- chlorinated monoclinic HfO₂(1̄11) surface with 2.3 terminal and 6.9 bridging Cl atoms per nm², MoO2Cl2 adsorbed, simulation cell cross-section 1.31 nm²: HSE06-D3(BJ)//r²SCAN+rVV10 (remark: not checked against measurements; includes the strain of a crowded layer) molecular adsorption energy (negative if bound) -0.66 eV